DFT results

With PBE0-D3(BJ)//ωB97X-D3(BJ), we obtain for the gas-phase ion-pair formation e⁻ + NbF5(NMe3) → NbF4(NMe3)⁺ + F⁻ + e⁻ (remark: not checked against measurements) a 0 K thermochemical limit for the reaction of 8.81 eV.
With DFT (r2SCAN), we obtain for α-phase Ga2O3 (space group R-3c) with 6.25% of the Ga atoms replaced by Ce (2.6×10²¹ cm⁻³) (periodic array of neutral dopants, at the undoped r2SCAN lattice, no spin-orbit coupling) (remark: not checked against measurements; dopant states pin the Fermi level, so the carrier count is an estimate) a VBM energy of the doped crystal relative to the pristine VBM, after alignment at the host cores of -0.064 eV, a remaining spectral weight at the top of the valence band of 81 %, a cerium character of the valence band edge of 4.0 %, a spin splitting at the top of the valence band (E_minority − E_majority) of 0.001 eV, a CBM shift upon doping, with host-core alignment of 0.250 eV and a band-unfolding weight of the CBM state of 84 %.
Calculations on θ-CuAl2 with Co substituted on Al sites at the (112)[1-10] symmetric tilt grain boundary (one solute atom per 0.83 nm²) with DFT (r2SCAN) (remark: not checked against measurements; a lower, rearranged form isn't counted; the fracture surfaces are metastable) yield a free-surface segregation energy ΔE_seg^FS in CuAl2, relative to the solute on a substitutional bulk site, with the solute where cleavage leaves it (negative = segregation favored) of -0.31 eV.
Calculations on the gas-phase dissociative electron attachment e⁻ + WCl5(OtBu) → WCl5 + OtBu⁻ with B2GP-PLYP-D3(BJ)//ωB97X-D3(BJ) (remark: not checked against measurements) yield a 0 K thermochemical limit for the reaction of 1.56 eV.
With DFT (r2SCAN), we obtain for an In atom (bonded to 5 O; to 6 O without the defect; 2.53 Å from the defect) at an O vacancy with two H 2.1 and 4.1 Å away (charge +2; as one H on metal and a hydroxyl; the missing O was bonded to 1 In and 2 Ga; the metals nearest to the vacant site are Ga at 2.4 Å, In at 2.5 Å, Ga at 2.6 Å, In at 3.2 Å and In at 3.3 Å) in amorphous In-Ga-Zn-O (In:Ga:Zn = 3:2:1) (remark: such values missed their lab check, which had only other elements; a learned potential made the glass; the sign means little, as η is near 1) a ¹¹⁵In NQCC (C_Q) of 153 MHz and an EFG asymmetry parameter η of 0.98.
With HISS, we obtain for a near-interface O_i at the Al0.25Ga0.75N(0001)/Al2O3 interface (3.8 Å into the amorphous Al2O3 from interface 1, the Ga face, (0001), of Al0.25Ga0.75N against Al2O3, bonded to 2 Al + 1 O at charge 0, bonded to 3 Al at charge -2) (remark: one site in one model; a metastable level in HSE06; the same calculation in HSE06 missed its lab check) a (0/-1) charge transition level above the VBM of Al0.25Ga0.75N of 2.23 eV and a (-1/-2) charge transition level above the VBM of Al0.25Ga0.75N of 1.64 eV.
Calculations on Mn-doped rocksalt ZnO with 4.17% of the cation sites substituted (stress-free, one quasi-random Zn46Mn2O48 cell) with r²SCAN+rVV10 yield a volume per cation of 19.34 Å³ and a M_tot per cell (spin only, FM start) of 10 μ_B.
Calculations on a Hf atom (bonded to 6 O at 2.00 to 2.43 Å and 1 Cl at 2.44 Å; bonded to the added Cl; 2.6 Å into the amorphous HfO2 from the interface) at an O dangling bond (backed by two Hf) with Cl in place of the O (charge 0; 1.0 Å into the amorphous HfO2 from the interface) in a stack of amorphous HfO2 film on a monolayer of WS2 with PBEsol ΔSCF on HSE06+D3(BJ) geometries (remark: atoms' shifts narrowly missed their lab check; one small model of the interface; the frozen core made Hf's shifts 21% too large in test molecules) yield a Hf 4f core-electron binding energy shift (ΔCEBE), zeroed at the interior average of the amorphous HfO2 film without the defect of -0.30 eV, an initial-state component of the Hf 4f binding-energy shift, referenced to the average peak position inside the pristine a-HfO2 of -0.25 eV and a total minus initial-state Hf 4f BE shift, both measured from the mean line inside the amorphous HfO2 with the defect absent of -0.05 eV.
With r²SCAN with HSE06 band edges, we obtain for a Li interstitial in α-NbO2 in I4_1/a, #88 (with the pure elements as reservoirs) (remark: a lower state may be missing; not checked against measurements) an energy of defect formation with the Fermi level at the gap centre of -1.15 eV and an equilibrium charge state for a mid-gap Fermi level of 1 e.
With r²SCAN+rVV10, we obtain for the ligand transfer F* + Zn(C2H5)2 → C2H5* + ZnF(C2H5), which hands C2H5 to a top La atom (originally bonded to 9 F) on LaF3(0001) slab (1.33 nm² cell) a C-La separation at the saddle point (bond formed in the reaction) of 2.60 Å, a Zn-F separation at the saddle point (bond formed in the reaction) of 1.88 Å, a r(Zn-C) at the TS, bond broken of 2.96 Å and a lower bound on the imaginary frequency of the transition state of 57 cm⁻¹.
With r²SCAN+rVV10//rev-vdW-DF2, we obtain for CoH(PF3)4* dissociation to Co(PF3)4* and H* on the Co/Si-terminated CoSi(100) surface at a preadsorbed P coverage of 5.1 nm⁻² (1.56 nm² cell) (remark: this method puts whole depositions too far uphill; the surface itself rearranges; the slab's lower magnetic state isn't used) a surface reaction energy ΔE, each adsorbate in its own cell of 0.47 eV.
Calculations on an Al interstitial in 2H-MoTe2 in P6_3/mmc, #194 with r²SCAN+rVV10 (remark: the spin is unsure; a lower state may be missing) yield a number of singly occupied orbitals in the -1 charge state of 0.0.